## ScZn3 in P63/mmc, (0001) surface, 6.5 Å film
PET-OMAD-S (machine-learned potential) results
surface energy per unit area: 1.3 J m⁻²